| Crystal | Space group | System | Method | Remark | Result |
|---|---|---|---|---|---|
| ZnS | F$\bar{4}$3m, cubic | under (111)[11$\bar{2}$] shear, all other stress components relaxed | r²SCAN | - | strain normal to the shear plane at 21% shear strain -0.5 %; strain normal to the shear plane at 24.5% shear strain -0.8 %; strain normal to the shear plane at 28% shear strain -1.1 %; strain normal to the shear plane at 31.5% shear strain -1.4 %; strain normal to the shear plane at 35% shear strain -1.8 %; strain normal to the shear plane at 38.5% shear strain -2.2 % |
| surface reaction SiH(CH$_3$)$_3$* → Si(CH$_3$)$_3$* + H* over Ru(0001) in the presence of 2.5 adsorbed acac groups per nm² | - | 1.59 nm² cell, acac: acetylacetonate | harmonic transition-state theory on r2SCAN+rVV10//rev-vdW-DF2 | the same calculation in rev-vdW-DF2 missed its lab check on clean surfaces' barriers; the barrier may be far too high, as the top wasn't joined to the reactant; any barrier to entering the layer is left out; no saddle, as the path falls straight to the products; may be too fast, as any rise to the separated fragments isn't counted | log10 of the reactive sticking coefficient at 300 °C, neglecting site blocking by the layer -2.2 |